Computed values

formula	symmetry	case	experiment	method	remark	result
tetragonal Y2CdCu3	P4mm	-	-	LAK	doubtful: it includes the strain energy of another functional's geometry	E_form -0.12 eV atom⁻¹
TaMoIr10	C2/m	-	-	r2SCAN	-	N(E) within ~0.4 eV of E_F 0.628 states/eV per atom
MgZn5S2Se4	Cm	-	-	TASK	-	average electron effective mass 0.21 m₀
wolframite-type GaTaO4	-	+2.4% biaxial strain in (001), no Poisson relaxation	-	PBEsol	-	lowest optical-branch frequency at the BZ center (negative for an imaginary mode) 104.3 cm^-1
rhombohedral SnSi3	R3m	in the unit cell of GeSi3	-	r2SCAN	-	N(E) within ~0.2 eV of E_F 0.086 states/eV per atom
orthorhombic Pt4AgTiCu4	Pmmm	-	-	HSE06	-	computed VBM–CBM gap 0.00 eV
Ta6O	C2/m	-	-	HSE06	-	N(E) within ~0.2 eV of E_F 0.409 states/eV per atom
K3Mg2BiO6	C2/m	-	-	r2SCAN	-	average volume per atom 13.6 A^3/atom
orthorhombic Mg5Pt3	Cmmm	-	-	PBEsol	-	lowest optical-branch frequency at the BZ center (negative for an imaginary mode) 55.80 cm^-1
monoclinic Ca3Cd2P4	C2/m	-	-	r2SCAN	-	lowest optical-branch frequency at the BZ center (negative for an imaginary mode) 75.76 cm^-1
MnGaGe	P4/nmm	+0.75% shear strain between [110] and [001]	unstrained MnGaGe (Cu2Sb type, P4/nmm): ordered moment = 1.66 μB (for Mn, M(I) site)	r2SCAN	-	N(E) within ~0.2 eV of E_F 0.507 states/eV per atom; near-E_F spin polarization -23.95 %; largest single-site spin moment (m_max) 3.314 μB; strain energy E_s 0.173 meV per atom; shearing stress 0.472 GPa
orthorhombic AgInSeTe	I2_12_12_1	-	-	HSE06	-	computed VBM–CBM gap 0.94 eV
orthorhombic Al6As5Sb	Pmm2	-	-	PBEsol	-	bulk modulus B 68 GPa
monoclinic Ba2PdPtH8	C2/m	-	-	r2SCAN	-	orientationally averaged electronic relative permittivity ε_r,∞ 4.513; n_avg (long-wavelength limit, mean over directions) 2.124
cubic Cd2Sb2O7	Fd-3m	-	-	LDA	-	computed VBM–CBM gap 0.49 eV
rhombohedral Zr2InN	R-3m	-	-	RPA@r2SCAN	-	E_form -1.13 eV atom⁻¹